crystal, system, functional, remark, result
Mo(110)-(2×1) with 0.5 ML of O in threefold hollow sites, "O atom (bonded to Mo, and to 3 Mo of the surface) of intact adsorbed MoO2Cl2, surface concentration Γ = 0.89 nm⁻²", r2SCAN ΔSCF on r2SCAN+rVV10 geometries, "its lab check passed, but had no case like this; partly dissociated, with a bond stretched by over 18%", binding energy Eb of the oxygen 1s level with respect to the Fermi energy after calibration to one experimental line 530.71 eV
clean (110)-oriented NiAl surface, "O atom (bonded to C; O-C 1.14 Å; one of 2 alike) of intact adsorbed Ni(CO)4, surface concentration Γ = 1.08 nm⁻²", RPBE ΔSCF on r2SCAN+rVV10 geometries, "its lab check passed, but had no case like this; partly dissociated, with a bond stretched by over 18%; at best metastable, as a reacted form is lower", binding energy Eb of the oxygen 1s level with respect to the Fermi energy after calibration to one experimental line 533.02 eV
α-cristobalite SiO₂(101) surface with 4.9 single silanol groups per nm², "surface O atom (bonded to Si, and to Hf of the adsorbate; 0.3 Å below the adsorbate-free surface's top heavy atom) beside the adsorbed product of the step O-HfBr3* + H2O → O-HfBr2(OH)* + HBr (earlier: HfBr4 binds at O-H and loses Br as HBr), surface concentration Γ = 0.61 nm⁻²", r2SCAN ΔSCF on r2SCAN+rVV10 geometries, "its lab check passed, but had no case like this; the product may have lower forms", "O 1s binding energy (referenced to the vacuum level of the adsorbate-free surface, calibrated to one measured line) 537.01 eV; XPS chemical shift of O 1s from the substrate component -0.96 eV; initial-state contribution to the O 1s core-level shift relative to the substrate peak -0.35 eV; final-state component of the O 1s CLS (referenced to the substrate line) -0.61 eV"
bare (0001) surface of α-Al₂O₃, "O atom (in C3H9OSi; bonded to C and Si, and to Al of the surface) of reacted SiMe3(OMe) (split into C3H9OSi (on Al and O) and CH3 (on Al)), surface concentration Γ = 0.73 nm⁻²", PBEsol ΔSCF on r2SCAN+rVV10 geometries, "its lab check passed, but had no case like this; other products may be lower", "O 1s binding energy (referenced to the vacuum level of the adsorbate-free surface, calibrated to one measured line) 538.66 eV; XPS chemical shift of O 1s from the substrate component 3.20 eV"
hydroxylated (001) surface of monoclinic HfO₂ with 7.6 bridging OH groups per nm², "surface O atom (bonded to H and 2 Hf, and to Sn of the adsorbate; 0.1 Å above the adsorbate-free surface's top heavy atom) beside the adsorbed product of the step O-H* + Sn(NMe2)4 → O-Sn(NMe2)3* + HNMe2, surface concentration Γ = 0.95 nm⁻²", r2SCAN ΔSCF on r2SCAN+rVV10 geometries, "its lab check passed, but had no case like this; the product may have lower forms", "O 1s binding energy (referenced to the vacuum level of the adsorbate-free surface, calibrated to one measured line) 537.14 eV; XPS chemical shift of O 1s from the substrate component 1.84 eV; initial-state contribution to the O 1s core-level shift relative to the substrate peak 1.00 eV; final-state component of the O 1s CLS (referenced to the substrate line) 0.84 eV"
clean (111) surface of rhodium, "O atom (bonded to S, and to Rh of the surface) of intact adsorbed SO2, surface concentration Γ = 1.01 nm⁻²", RPBE ΔSCF on r2SCAN+rVV10 geometries, -, binding energy Eb of the oxygen 1s level with respect to the Fermi energy after calibration to one experimental line 530.18 eV
bare amorphous InGaZnO4, "surface O atom (bonded to Zn and Ga, and to Si of the adsorbate; 0.5 Å below the adsorbate-free surface's top heavy atom) beside intact adsorbed SiH(NMe2)3, coverage 0.86 per nm²", PBEsol ΔSCF on r2SCAN+rVV10 geometries, "its lab check passed, but had no case like this; one small patch, and a learned potential made the glass; at best metastable, as a reacted form is lower; a bond of the surface opens", "O 1s binding energy (referenced to the vacuum level of the adsorbate-free surface, calibrated to one measured line) 535.98 eV; XPS chemical shift of O 1s from the substrate component -0.11 eV"
gaseous methoxo(methyl)bis(methylcyclopentadienyl)hafnium (Hf(MeCp)2Me(OMe)), "O atom (bonded to C and Hf), isolated molecule", RPBE ΔSCF on r2SCAN+rVV10 geometries, "its lab check passed, but lacked some of these elements", "O 1s binding energy (referenced to the vacuum level, calibrated to one measured line) 536.34 eV; shift in O 1s core ionisation energy relative to oxygen attached to 2 H in H₂O gas -3.56 eV"
clean (110)-oriented IrO₂ surface, surface O atom (bonded to 3 Ir; 3.2 Å below the surface's top heavy atom; one of 6 alike), r2SCAN ΔSCF on r2SCAN+rVV10 geometries, "its lab check passed, but had no case like this; the thin slab distorts", binding energy Eb of the oxygen 1s level with respect to the Fermi energy after calibration to one experimental line 530.64 eV; XPS chemical shift of O 1s from the substrate component 0.55 eV; initial-state contribution to the O 1s core-level shift relative to the substrate peak 0.47 eV; final-state component of the O 1s CLS (referenced to the substrate line) 0.08 eV
OH-terminated MgO(111) with a bridging OH density of 13.1 nm⁻², "surface O atom (bonded to 3 Mg, and to Mo of the adsorbate; level with the adsorbate-free surface's top heavy atom) beside the adsorbed product of the step O-H* + MoO2Cl2 → O-MoO2Cl* + HCl, surface concentration Γ = 1.09 nm⁻²", r2SCAN ΔSCF on r2SCAN+rVV10 geometries, "its lab check passed, but had no case like this; the product may have lower forms", "O 1s binding energy (referenced to the vacuum level of the adsorbate-free surface, calibrated to one measured line) 533.21 eV; XPS chemical shift of O 1s from the substrate component 0.98 eV; initial-state contribution to the O 1s core-level shift relative to the substrate peak 1.51 eV; final-state component of the O 1s CLS (referenced to the substrate line) -0.53 eV"
clean (111) surface of copper, "O atom (in CO; bonded to C) of the adsorbed product of the step Mo(CO)6 → Mo(CO)5* + CO*, surface concentration Γ = 1.14 nm⁻²", RPBE ΔSCF on r2SCAN+rVV10 geometries, "its lab check passed, but had no case like this; the product may have lower forms", binding energy Eb of the oxygen 1s level with respect to the Fermi energy after calibration to one experimental line 531.32 eV
Ru(0001) slab with an ordered (2×2) overlayer of O adatoms in threefold hcp positions (¼ monolayer), "surface O atom (bonded to 3 Ru, and to Al of the adsorbate; 0.1 Å above the adsorbate-free surface's top heavy atom) beside intact adsorbed AlMe2(OiPr), surface concentration Γ = 0.99 nm⁻²", RPBE ΔSCF on r2SCAN+rVV10 geometries, "its lab check passed, but had no case like this", binding energy Eb of the oxygen 1s level with respect to the Fermi energy after calibration to one experimental line 530.65 eV
clean NiSi(010) surface (indexed in Pnma with b as the shortest axis), "O atom (bonded to 2 Si of the surface) of adsorbed atomic O, surface concentration Γ = 0.89 nm⁻²", PBEsol ΔSCF on r2SCAN+rVV10 geometries, "its lab check passed, but had no case like this; the thin slab distorts; the surface is metastable, as it has a lower form; a bond of the surface opens", binding energy Eb of the oxygen 1s level with respect to the Fermi energy after calibration to one experimental line 530.55 eV
"Ir(111)-(2×2)-O (θ = 1/4, fcc sites)", "surface O atom (bonded to H, and to B of the adsorbate; 1.6 Å above the adsorbate-free surface's top heavy atom) beside reacted BH3 (split into B (on Ir and O), 2 × H (on Ir) and OH (with O from the slab, with no bond to the surface)), surface concentration Γ = 0.98 nm⁻²", RPBE ΔSCF on r2SCAN+rVV10 geometries, "its lab check passed, but had no case like this; other products may be lower", binding energy Eb of the oxygen 1s level with respect to the Fermi energy after calibration to one experimental line 531.92 eV
hydroxylated hexagonal La₂O₃(0001) surface at a coverage of 10.0 OH nm⁻², "surface O atom (bonded to H and 2 La, and to Hf of the adsorbate; level with the adsorbate-free surface's top heavy atom) beside the adsorbed product of the step O-H* + O-Hf(NMe2)3* → (O)2Hf(NMe2)2* + HNMe2 (earlier: Hf(NMe2)4 binds at O-H and loses NMe2 as HNMe2), surface concentration Γ = 0.83 nm⁻²", r2SCAN ΔSCF on r2SCAN+rVV10 geometries, "its lab check passed, but had no case like this; one of several forms of this termination; the surface is metastable, as it has a lower form; the product may have lower forms; a little less sure, as it converged slowly", "O 1s binding energy (referenced to the vacuum level of the adsorbate-free surface, calibrated to one measured line) 534.87 eV"
orthorhombic Hf₀.₅Zr₀.₅O₂ capacitor with TiN(111) electrodes and an excess of 5.6 oxygen atoms per nm², O atom (bonded to 2 Hf at 2.14 to 2.29 Å and 3 Ti at 2.17 to 2.47 Å; 1.5 Å outside the electrode's outer plane that the polarization points towards) in a stack, LAK ΔSCF on r2SCAN geometries, atoms' shifts narrowly missed their lab check; one small model of the interface; the oxide has a head-to-head domain wall; the oxide's binding energies are probably too high, "binding energy of the oxygen 1s core level from the Fermi energy, calibrated using one experimental line 531.81 eV"
gaseous 1-dimethylamino-2-propanol (Hdmap), "O atom (bonded to H and C), free gas-phase molecule", HSE06 ΔSCF on r2SCAN+rVV10 geometries, -, "O 1s binding energy (referenced to the vacuum level, calibrated to one measured line) 537.85 eV; shift in O 1s core ionisation energy relative to oxygen attached to 2 H in H₂O gas -2.05 eV"
clean monoclinic ZrO₂(1̄11) surface, "surface O atom (bonded to 2 Zr, and to C of the adsorbate; level with the adsorbate-free surface's top heavy atom) beside intact adsorbed acetylacetone (enol), surface concentration Γ = 0.75 nm⁻²", HSE06 ΔSCF on r2SCAN+rVV10 geometries, "its lab check passed, but had no case like this; at best metastable, as a reacted form is lower", "O 1s binding energy (referenced to the vacuum level of the adsorbate-free surface, calibrated to one measured line) 536.12 eV; XPS chemical shift of O 1s from the substrate component 0.94 eV"
TiN(001)/amorphous HfO₂/TiN(001), added O atom (bonded to 1 Ti at 1.89 Å and 2 Hf at 2.00 to 2.05 Å; 1.7 Å into the amorphous HfO2 from the electrode's outer plane) at interstitial O (1.7 Å into the amorphous HfO2 from the electrode's outer plane) in a stack, PBEsol ΔSCF on r2SCAN geometries, "atoms' shifts narrowly missed their lab check; one small model of the interface; the stack has a lower, rebuilt form; includes a wider rearrangement of the stack; atoms move off their sites; the oxide's binding energies are probably too high", "binding energy of the oxygen 1s core level from the Fermi energy, calibrated using one experimental line 530.53 eV"
hydroxyl-terminated beta-Ga₂O₃ (010) surface carrying 5.8 OH/nm² at terminal sites and 5.8 OH/nm² at bridging sites, "surface O atom (bonded to H and Ga; accepting 2 H bonds from O, donating an H bond to O; 0.2 Å below the surface's top heavy atom; one of 6 alike)", r2SCAN ΔSCF on r2SCAN+rVV10 geometries, "its lab check passed, but had no case like this", "O 1s binding energy (referenced to the vacuum level, calibrated to one measured line) 536.30 eV; XPS chemical shift of O 1s from the substrate component 0.56 eV; initial-state contribution to the O 1s core-level shift relative to the substrate peak -0.36 eV; final-state component of the O 1s CLS (referenced to the substrate line) 0.92 eV"
clean (100)-oriented TiN surface, "O atom (in CHO2; bonded to C, and to Ti of the surface; one of 2 alike) of reacted HCOOH (split into CHO2 (on Ti) and H (on N)), surface concentration Γ = 0.86 nm⁻²", RPBE ΔSCF on r2SCAN+rVV10 geometries, "its lab check passed, but had no case like this; other products may be lower", binding energy Eb of the oxygen 1s level with respect to the Fermi energy after calibration to one experimental line 532.07 eV
clean (110)-oriented GaAs surface, "O atom (bonded to H and C, and to Ga of the surface) of intact adsorbed MeOH, surface concentration Γ = 0.74 nm⁻²", r2SCAN ΔSCF on r2SCAN+rVV10 geometries, "its lab check passed, but had no case like this", "O 1s binding energy (referenced to the vacuum level of the adsorbate-free surface, calibrated to one measured line) 538.57 eV"
gaseous acetic acid (AcOH), "O atom (bonded to C), free gas-phase molecule", PBEsol ΔSCF on r2SCAN+rVV10 geometries, -, "O 1s binding energy (referenced to the vacuum level, calibrated to one measured line) 538.26 eV; shift in O 1s core ionisation energy relative to oxygen attached to 2 H in H₂O gas -1.64 eV"
"Si(111), with one H on each top Si atom", "O atom (bonded to Ru; one of 2 alike) of intact adsorbed RuO4, coverage 0.87 per nm²", PBEsol ΔSCF on r2SCAN+rVV10 geometries, "its lab check passed, but had no case like this; at best metastable, as a reacted form is lower; a bond of the surface opens; less sure, as electrons probably drifted into a level that the hole pulls down", "O 1s binding energy (referenced to the vacuum level of the adsorbate-free surface, calibrated to one measured line) 534.91 eV"
gaseous bis(1-dimethylamino-2-methyl-2-propoxo)germanium (Ge(dmamp)2), "O atom (bonded to C and Ge; O-C 1.41 Å, O-Ge 1.85 Å), free gas-phase molecule", r2SCAN ΔSCF on r2SCAN+rVV10 geometries, -, "O 1s binding energy (referenced to the vacuum level, calibrated to one measured line) 535.55 eV; shift in O 1s core ionisation energy relative to oxygen attached to 2 H in H₂O gas -4.34 eV; initial-state component of the O 1s binding energy shift with respect to O coordinated by 2 H atoms in gaseous H₂O -1.65 eV; final-state effect on the O 1s core-electron binding energy shift from O bonded to 2 H in gaseous H₂O -2.69 eV"
clean (101)-oriented anatase-type TiO₂ surface, "O atom (bonded to Mo) of intact adsorbed MoO2Cl2, surface concentration Γ = 0.86 nm⁻²", HSE06 ΔSCF on r2SCAN+rVV10 geometries, "its lab check passed, but had no case like this; partly dissociated, with a bond stretched by over 18%", "O 1s binding energy (referenced to the vacuum level of the adsorbate-free surface, calibrated to one measured line) 536.83 eV; XPS chemical shift of O 1s from the substrate component 1.18 eV"
monoclinic HfO₂(001) film with TaC(001) top and bottom electrodes, mean line of the regular O atoms 3 to 5.5 Å from the metal in the monoclinic HfO2(001) in a stack, LAK ΔSCF on r2SCAN geometries, one small model of the interface; the oxide's binding energies are probably too high, "binding energy of the oxygen 1s core level from the Fermi energy, calibrated using one experimental line 531.61 eV"
gaseous bis(1-dimethylamino-2-methyl-2-propoxo)nickel (Ni(dmamp)2), "O atom (bonded to C and Ni; one of 2 alike), isolated molecule", r2SCAN ΔSCF on r2SCAN+rVV10 geometries, "its lab check passed, but lacked some of these elements", "O 1s binding energy (referenced to the vacuum level, calibrated to one measured line) 535.01 eV; shift in O 1s core ionisation energy relative to oxygen attached to 2 H in H₂O gas -4.89 eV; initial-state component of the O 1s binding energy shift with respect to O coordinated by 2 H atoms in gaseous H₂O -2.04 eV; final-state effect on the O 1s core-electron binding energy shift from O bonded to 2 H in gaseous H₂O -2.85 eV"
clean (111) surface of aluminum, "O atom (in C8H10O2Ru; bonded to C; one of 2 alike) of the adsorbed product of the step Ru(dmbd)(CO)3 → Ru(dmbd)(CO)2* + CO* (dmbd = 2,3-dimethylbutadiene), surface concentration Γ = 0.91 nm⁻²", RPBE ΔSCF on r2SCAN+rVV10 geometries, "its lab check passed, but had no case like this; the product may have lower forms", binding energy Eb of the oxygen 1s level with respect to the Fermi energy after calibration to one experimental line 532.75 eV
TiN(001)/amorphous Al₂O₃/TiN(001) with an excess of 5.2 O atoms nm⁻², O atom (bonded to 1 Ti at 1.79 Å and 2 Al at 1.93 to 1.97 Å; 3.0 Å from the defect's centre; 1.9 Å into the amorphous Al2O3 from the electrode's outer plane) at O on N's site (in the electrode's outer plane) in a stack, PBEsol ΔSCF on r2SCAN geometries, "atoms' shifts narrowly missed their lab check; one small model of the interface; the stack has a lower, rebuilt form; the oxide's binding energies are probably too high", "binding energy of the oxygen 1s core level from the Fermi energy, calibrated using one experimental line 530.18 eV"
clean (001) face of TiSi₂ in the C54 structure, "O atom (bonded to H and C, and to Ti of the surface) of intact adsorbed EtCOOH, surface concentration Γ = 0.64 nm⁻²", PBEsol ΔSCF on r2SCAN+rVV10 geometries, "its lab check passed, but had no case like this; the thin slab distorts; the surface is metastable, as it has a lower form; a bond of the surface opens", binding energy Eb of the oxygen 1s level with respect to the Fermi energy after calibration to one experimental line 533.85 eV
clean (110) surface of tungsten, "O atom (in C5MoO5; bonded to C; one of 3 alike) of the adsorbed product of the step Mo(CO)6 → Mo(CO)5* + CO*, surface concentration Γ = 0.88 nm⁻²", RPBE ΔSCF on r2SCAN+rVV10 geometries, "its lab check passed, but had no case like this; the product may have lower forms; a charge-transfer final state, so the main line may lie higher", binding energy Eb of the oxygen 1s level with respect to the Fermi energy after calibration to one experimental line 532.37 eV